Calculated properties

Within LDA (VWN), 1T-zirconium diselenide [P-3m1] (remark: doubtful: it includes the strain energy of another functional's geometry) is found to have a relative total energy (P21/c phase taken as zero) of -47.40 meV per atom.
Within PET-OMat-S (machine-learned potential), cubic NaSb [Fm-3m] is found to have a relative total energy (P21/c phase taken as zero) of 556.8 meV per atom.
tetragonal HZO [I4_1/a] was studied in PBEsol, where its relative total energy (P21/c phase taken as zero) equals -30.41 meV per atom.
Within optB86b-vdW, rutile-type zirconium dioxide [P4_2/mnm] (remark: doubtful: it includes the strain energy of another functional's geometry) is found to have a relative total energy (P21/c phase taken as zero) of 69.75 meV per atom.